First-principles data

Within r²SCAN+rVV10, Si substituting for Hf at the 180° domain wall on (010) in ferroelectric orthorhombic (Pca2_1) HfO2 (with the tetragonal pattern kept and the polar layers in register, at -1% biaxial strain across the polar axis, charge 0, defect at (0, 0, 0) of the non-polar parent's cell, one defect per 53 Å² of wall) is found to have a shortest silicon bond at the most stable domain-wall position of 1.67 Å, a Bader atomic charge of Si in the minimum-energy configuration at the domain wall of 3.30 e, a minimum bond length at Si in the domain where the defect is lowest in energy of 1.68 Å and a QB(Si), lower-energy domain of 3.28 e.
Within r²SCAN+rVV10, Si-for-Zn substitution at the (21-30) 180° domain wall of wurtzite-structure ZnO (stepped IDB* (a kink each 2½ cells), propagating through movement of those kinks, net defect charge +2, one defect in each 89 Å² of wall) is found to have a shortest silicon bond at the most stable domain-wall position of 1.65 Å, a Bader atomic charge of Si in the minimum-energy configuration at the domain wall of 3.29 e, a minimum bond length at Si in the domain where the defect is lowest in energy of 1.66 Å and a QB(Si), lower-energy domain of 3.29 e.
Within r²SCAN+rVV10, Si in place of Al at the 180° domain wall on (10-10) in wurtzite AlN (the zigzag inversion boundary IDB*, charge +1, one defect per 185 Å² of wall) is found to have a shortest silicon bond at the most stable domain-wall position of 1.76 Å, a Bader atomic charge of Si in the minimum-energy configuration at the domain wall of 3.16 e, a minimum bond length at Si in the domain where the defect is lowest in energy of 1.77 Å and a QB(Si), lower-energy domain of 3.15 e.
silicon replacing aluminum paired with carbon replacing nitrogen at the 180-degree domain wall on (11-20) in wurtzite AlN (one defect pair per 107 Å² of armchair inversion boundary, overall charge 0, nonpolar parent-cell positions (0.333, 0.667, 0) and (-0.333, 0.333, 0)) was studied in r²SCAN+rVV10, where its shortest silicon bond at the most stable domain-wall position equals 1.77 Å, its Bader atomic charge of Si in the minimum-energy configuration at the domain wall equals 3.09 e, its shortest carbon bond at the most stable domain-wall position equals 1.77 Å, its Bader atomic charge of C in the minimum-energy configuration at the domain wall equals -3.05 e, its minimum bond length at Si in the domain where the defect is lowest in energy equals 1.78 Å and its QB(Si), lower-energy domain equals 3.08 e.